Task: estimate the r²SCAN-L result for ordered SrGa1.5Al0.5 in #187 (remark: doubtful).
Answer: DOS near EF (about ±0.2 eV) 0.411 states/eV per atom